BeHgS2 (#122), (110) surface plane, 7.7 Å film / r²SCAN+D3(BJ) / electron affinity 3.89 eV
Ag2CuAl4 (#44), (110) surface plane, 11.3 Å film / HSE06 / calculated band gap 0.00 eV
LaFe2Si (R3m) / mBEEF (remark: doubtful: it includes the strain energy of another functional's geometry) / formation energy -0.25 eV/atom
Ti2Fe2RhPtAl2 (#115), Sn-for-Al substitution (Sn_{Al}), 1 in 8 / r2SCAN / density of states within about 0.4 eV of the Fermi level 0.413 states/eV per atom / spin polarisation near the Fermi level 46.75 % / net spin moment of the cell 5.028 μB / largest spin moment on one atom 1.486 μB
Pb3Zr2TiO9 (#156), neutral Pb vacancy defect (Vac_{Pb}) (site 1 of 3), 30-atom cell, from the pure elements / r2SCAN / formation energy 5.43 eV
orthorhombic copper germanate, sheet, 1 layer / rMS-RPBEl (remark: not the ground state) / electron affinity 5.44 eV
aluminum (Al) (#157), neutral vacancy (Vac_{Al}) (site 3 of 4), 54-atom cell, from the pure elements / PBEsol / formation energy 0.78 eV
MgHgZn4Te6 (#156), Au-for-Mg substitution (Au_{Mg}), 1 in 4 / HSE06 (remark: doubtful: the run may have ended in a false, metastable or unconverged electronic or spin state) / calculated widest gap near the Fermi level 1.291 eV / net spin moment of the cell 0.000 μB / largest spin moment on one atom 0.044 μB
PtZn3 (#59), Co-for-Pt substitution (Co_{Pt}), 1 in 8 / r²SCAN+rVV10 / substitution energy 1.79 eV
VIr2Zn (#123), (110) surface plane, 9.9 Å film / HSEsol / density of states within about 0.2 eV of the Fermi level 0.482 states/eV per atom
Zr2Ti2C3 (#12), (001) surface plane, 15.8 Å film / WC (remark: doubtful: it includes the strain energy of another functional's geometry) / surface energy 2.27 J/m2
Al2PAs (Pca21), (100) surface, 3.4 Å film / LDA / electron affinity 4.01 eV